5-atom W cluster on TiN(111), with a full layer of O in the places of the next N, and H on one O in three, lowest-energy 3D or upright configuration by r2SCAN+rVV10 (remark: an idealized termination) => shortest intracluster W–W distance 2.35 Å, closest contact with a surface O atom 2.07 Å, q_B(cluster) 1.59 e, Hirshfeld net spin population N↑ − N↓ of the cluster 0.0 μB, cluster–support adhesion energy, E_adh (gas-phase cluster fixed in the adsorbed geometry as reference, positive for binding) 5.06 eV